Calculated properties

TaZrC$_{2}$ (P4/nmm) | LDA | density of states within about 0.2 eV of the Fermi level: 0.246 states/eV per atom
KAsF$_{6}$ (R$\bar{3}$m), (11$\bar{2}$0) slab, 15.0 Å slab | rVV10 | ionization energy: 9.62 eV
WFeO$_{4}$Cl (P4/nmm) | rVV10 (remark: not the ground state) | volume: 17.4 Å³ per atom
Cu$_{2}$Ni$_{2}$Ru (R$\bar{3}$m), (10$\bar{1}$1) slab, 6.6 Å slab | r2SCAN | work function: 4.70 eV
AuBiO2 (C2/m), neutral Bi-on-Au antisite (site 2 of 2), 32-atom cell | r2SCAN+D3(BJ)-ATM | net spin moment of the cell: 1.999 μB
RbK2OsO4 (I-4m2), (100) surface, 6.3 Å film | r2SCAN+rVV10 | ionization energy: 3.30 eV
NiPdFeMn (Cm), neutral vacant palladium site (Va$_\text{Pd}$), relative to the pure elements, supercell of 32 atoms | r2SCAN (remark: doubtful) | formation energy: 1.69 eV
Zn$_{2}$CdMg$_{2}$S$_{5}$ (I$\bar{4}$m2), (100) slab, 7.8 Å slab | HSE06 | theoretical smallest direct gap: 3.401 eV
Ta2WMo6, (100) film, about 12 Å thick (on the ordered crystal's own axes), with Co for the outermost Mo | HSE06 | density of states within about 0.2 eV of the Fermi level: 0.387 states/eV per atom
Ga$_{4}$AlN$_{3}$As$_{2}$ (P1) | PBEsol | bulk modulus: 121 GPa
Sc$_{2}$AsS (R$\bar{3}$m) | PBEsol | elastic constant C13: 68.29 GPa | elastic constant C33: 159.5 GPa | elastic constant C44: 83.47 GPa | Poisson's ratio (Hill average): 0.234 | longitudinal speed of sound in a polycrystal: 6.442 km/s | transverse speed of sound in a polycrystal: 3.796 km/s
Hf2AlSi2 (Immm), (100) surface, 9.6 Å film | r2SCAN | surface energy: 1.84 J/m²
Pd$_{3}$Se$_{4}$ (P$\bar{1}$), substitutional tellurium impurity at the selenium site (Te$_\text{Se}$) (5-fold site), site fraction 1/20 | PET-OMAD-S (machine-learned potential) | substitution energy: 0.11 eV
GaZn$_{2}$Rh (P4/mmm), substitutional silver impurity at the rhodium site (Ag$_\text{Rh}$), site fraction 1/8 | SG4 | density of states within about 0.4 eV of the Fermi level: 0.342 states/eV per atom
Fe8Si (I4/mmm), (101) surface, 9.3 Å film | HSE06 (remark: doubtful: it includes the strain energy of another functional's geometry) | surface energy: -0.13 J/m²
In$_{5}$LiPr (P4/mmm) | PBEsol+U (remark: doubtful: the run may have ended in a false, metastable or unconverged electronic or spin state) | density of states within about 0.4 eV of the Fermi level: 0.562 states/eV per atom | spin polarisation near the Fermi level: 25.82 % | largest spin moment on one atom: 2.569 μB
AlGa$_{2}$Sr$_{2}$ (C2/m), (010) slab, 6.9 Å slab | MACE-MPA-0 (machine-learned potential) | surface energy: 0.67 J/m²
Ge$_{2}$Si$_{5}$C$_{5}$Sn$_{2}$ (R3m), substitutional aluminum impurity at the germanium site (Al$_\text{Ge}$) (site 2 of 2), site fraction 1/6 | r2SCAN | lattice constant a: 3.407 Å | lattice constant c: 61.24 Å | mean distance from the doped site to its 4 nearest neighbours: 2.320 Å | change in volume per atom: -0.035 %
CoRu$_{5}$Sc$_{6}$ (Immm), (001) slab, 13.4 Å slab | HSE06 | density of states within about 0.2 eV of the Fermi level: 0.376 states/eV per atom
LuY$_{3}$LaP$_{5}$ (Cm) | r2SCAN | mean distance from Y to its 6 nearest neighbours: 2.863 Å | mean distance from La to its 6 nearest neighbours: 2.918 Å
WMo2S3Te3 (Cm), sheet, 1 layer | r2SCAN+rVV10 (remark: doubtful) | electron affinity: 4.85 eV
Ga$_{2}$Y$_{2}$Se (R$\bar{3}$m), substitutional tellurium impurity at the selenium site (Te$_\text{Se}$), site fraction 1/7 | HSEsol | density of states within about 0.4 eV of the Fermi level: 0.188 states/eV per atom
PtRh$_{2}$ (P$\bar{3}$m1), substitutional iridium impurity at the platinum site (Ir$_\text{Pt}$), site fraction 1/9 | PBEsol | substitution energy: 0.08 eV
scheelite-type ZrSiO$_{4}$ | WC | theoretical widest gap near the Fermi level: 4.137 eV | theoretical gap between filled and empty levels: 4.137 eV; vs observed: ZrSiO4 (amorphous): band gap 6.0 eV